a-SiO2 on a-InGaZnO4 (model 2), O atom (bonded to 1 Al at 1.76 Å and 2 Zn at 1.91 to 1.95 Å; bonded to the added Al; 5.5 Å into the amorphous InGaZnO4 from the other interface) at Al on Ga's site with added H (charge +1; 6.3 Å into the amorphous InGaZnO4 from the interface) in a stack
functional: HSE06 ΔSCF
remark: atoms' shifts narrowly missed their lab check; one small model of the interface; includes a wider rearrangement of the stack
O 1s XPS peak shift toward higher binding energy from the average position inside the amorphous InGaZnO4 before the defect is introduced: 0.27 eV

shorted FeCAP made of (001)-oriented Pca21 Hf0.5Zr0.5O2 and W(110) electrodes, 8 cation planes thick, ordered alloy, bcc W strained to fit the film, abrupt single-domain model, polarization counted from cubic fluorite, with Mo in place of all the outermost cations and 1 O added for each outermost cation at its top interface, polarized toward the top interface
functional: r2SCAN+rVV10
remark: not checked against measurements
film-center-to-bulk ratio of out-of-plane polarization: 110 %

Ga vacancy near the pseudomorphic In0.5Ga0.5As/InP(001) interface, 5.2 Å into the In0.5Ga0.5As from interface 1, at a site bonded to 4 As
functional: HISS
remark: one site in one model; the defect moves or rebonds away from this site; not converged with the cell's size; the same calculation in HSE06 missed its lab check
+3/+1 trap level above the In0.5Ga0.5As valence band edge: 0.01 eV
+1/-3 trap level above the In0.5Ga0.5As valence band edge: 0.71 eV

substitutionally S-doped Σ5 (210)[001] symmetric tilt GB in fcc Cu, one S atom per 0.14 nm² of boundary, pulled along its normal at 0 K with the lateral lattice held, 30-site bicrystal 3.6 Å across at its narrowest with boundaries 12 Å apart, strain counted from the clean bicrystal's length, tension positive
functional: DFT (r2SCAN)
normal stress σ at a strain of 18%: 10.0 GPa
normal stress σ at a strain of 21%: 12.7 GPa
normal stress σ at a strain of 22.5%: 13.6 GPa

an O vacancy in amorphous Al-Sn-Zn oxide (Al:Sn:Zn = 1:2:4), mean over sites
functional: hybrid DFT (HSE06)
remark: a learned potential made the glass; not checked against measurements; the RPA puts such levels lower in energy
trap depth E_c − E_t (+2/0): 0.29 eV
+2/0 defect level depth below the conduction band edge (positive = below E_C), after any hop to a lower-energy site in each charge state: 0.16 eV
+2/0 charge transition level below the conduction-band edge, without any site change between charge states: 0.36 eV

O vacancy near the interface of ZrO2/SiO2 on Si(001), 2.7 Å into the amorphous SiO2 from interface 3, the second interface of SiO2 with ZrO2, at a site bonded to 1 Si + 1 Zr, Fermi level at the VBM of Si, against O2 molecules
functional: hybrid DFT (HSE06)
remark: one site in one model; not checked against measurements
E_f (q = +1): 5.78 eV
E_f (q = 0): 6.20 eV

amorphous SiO2 with a surface OH density of 4.1 nm⁻², C atom (in C2H6NZr; bonded to 3 H and N; one of 2 alike) of the adsorbed product of the step O-H* + (O)2Zr(NMe2)2* → (O)3Zr(NMe2)* + HNMe2 (earlier: Zr(NMe2)4 binds at O-H and loses NMe2 as HNMe2, then the grafted group loses NMe2 as HNMe2 to another O-H), coverage 0.69 per nm²
functional: PBEsol ΔSCF on r2SCAN+rVV10 geometries
remark: not checked against measurements; one small patch, and a learned potential made the glass; the surface is metastable, as it has a lower form; the product may have lower forms
C 1s core-level binding-energy shift relative to C bonded to 3 H and N in gaseous Zr(NMe2)4, averaged over 8 such atoms: 0.56 eV

HfSiO4 [I41/amd], interstitial Ru, in the lowest form on its migration path
functional: hybrid DFT (HSE06)
remark: not checked against measurements
relaxation volume at charge +2, Fermi level at the top of the valence band: 9.5 Å³
relaxation volume for q = +2, E_F at the CBM: 17.4 Å³

gas-phase dissociation SeCl(OtBu)⁺ → SeCl⁺ + OtBu
functional: ωB97M-V//ωB97X-D3(BJ)
remark: not checked against measurements; the ion is at best metastable
D(0 K): 3.32 eV

a-Ga-Zn-O (cation ratio Ga:Zn = 1:1), O atom (bonded to 2 Ga and 1 Zn at 1.82 to 1.93 Å), defect-free, quenched sample 5
functional: HSE06 on r2SCAN geometries
remark: such values missed their lab check; a learned potential made the glass; the sign means little, as η is near 1
C_Q(¹⁷O): 4.97 MHz

gas-phase conversion of Si(OCH3)4 to Si(OCH2CH3)(OCH3)3 via protonolysis by CH3CH2OH with release of CH3OH
functional: transition-state theory with Eckart tunneling on PW6B95-D3(BJ)//ωB97X-D3(BJ)
remark: the same calculation in ωB97M-V missed its lab check on rates
log₁₀[k_∞(100 °C)/(cm³ molec⁻¹ s⁻¹)]: -27.8
log₁₀[k_∞(200 °C)/(cm³ molec⁻¹ s⁻¹)]: -25.2
log₁₀[k_∞(300 °C)/(cm³ molec⁻¹ s⁻¹)]: -23.5
log₁₀[k_∞(400 °C)/(cm³ molec⁻¹ s⁻¹)]: -22.2

single ZrS2 sheet placed on a single polar sheet of CuBiP2S6, √3×√3 on 1×1 cells, rotated by 30°, the polar layer strained to fit, the polar layer's dipole away from ZrS2, which lies on its side without the Cu
functional: rev-vdW-DF2
remark: not checked against measurements
vertical distance between the nearest atomic planes of adjacent layers: 3.000 angstrom
electrostatic potential difference (top vacuum minus bottom vacuum): -0.363 V

bilayer of GaSe-type GaInS2 (S-In-Ga-S from the bottom) on GaSe-type GaInS2 (S-Ga-In-S from the bottom) midway between AbbA BccB and AbbA CaaC stacking, sites lettered from the bottom, anions in capitals
functional: DFT (LDA)
remark: not checked against measurements
sliding energy measured from the AbbA BccB registry: 14.64 meV per unit cell
vertical distance between the nearest atomic planes of adjacent layers: 3.012 angstrom

bare Ru(0001), surface Ru atom (bonded to 9 Ru, and to Cl of the adsorbate; level with the adsorbate-free surface's top heavy atom; one of 2 alike) beside intact adsorbed PCl3, coverage 0.99 per nm²
functional: r2SCAN ΔSCF on r2SCAN+rVV10 geometries
remark: its lab check passed, but had no case like this; at best metastable, as a reacted form is lower
Ru 3d5/2 BE (vs. E_F, one-point calibration to experiment): 279.73 eV
ΔBE(Ru 3d5/2) vs. the substrate peak: -0.27 eV
initial-state component of the Ru 3d5/2 binding energy shift with respect to the substrate line: -0.22 eV
Ru 3d5/2 core-level shift from the substrate line (final-state part only): -0.05 eV

β-Ga2O3 [C2/m, No. 12], Hf–O defect pair (Hf_Ga–O_i), charge 0, spin 1/2, on the Ga site with 6 O at a mean 2.00 Å, about C1 symmetry, nucleus: Hf with 7 O at 2.04 to 2.22 Å, part of the defect, 2.08 Å from the atom with the most spin
functional: DD-PBE0 on HSE06 geometries
remark: this charge is never the stable one; the isotropic part lacks core polarization
¹⁷⁷Hf Fermi contact hyperfine interaction: -28.7 MHz
¹⁷⁷Hf anisotropic hyperfine parameter b (A∥ = a + 2b): -0.75 MHz

rhombohedral Pb2ZrTiO6 [R3m, No. 160], Ir-for-Ti substitution
functional: DFT (r2SCAN)
Ir–O nearest-neighbour bond length for charge +1: 1.90 angstrom
Ir displacement from the ideal lattice site, charge state +1: 0.06 angstrom
Ir–O nearest-neighbour bond length for charge 0: 1.99 angstrom
Ir displacement from the ideal lattice site, charge state 0: 0.11 angstrom
Ir–O nearest-neighbour bond length for charge -1: 2.04 angstrom
Ir displacement from the ideal lattice site, charge state -1: 0.11 angstrom